Simulation summary

DFT-PBEsol run on α-cristobalite SiO2(101) with 4.9 single silanols per nm², band of the antisymmetric Si-C stretch of CH3 bonded to Si (mixed with the rock of CH3 bonded to Si; skeletal bend at Si bonded to two C, N and O; one mode per cell) at the reacting site after the step O-H* + SiMe3(NC4H8) → O-SiMe2(NC4H8)* + CH4, 1.6 nm² cell (remark: the product may have lower forms) finished: average bond length for the stretching mode = 1.857 Å